Calculated properties

An N atom (in C9H24HfN3; bonded to 2 C and Hf, and to Ti of the surface; one of 2 alike) of the adsorbed product of the step Hf(NEtMe)4 → Hf(NEtMe)3* + NEtMe* on pristine TiN (100) facet (coverage 0.86 per nm²) was studied in r2SCAN ΔSCF on r2SCAN+rVV10 geometries (remark: its lab check passed, but had no case like this; the product may have lower forms), where its N 1s XPS shift due to initial-state effects, measured from the substrate's own peak equals 1.01 eV.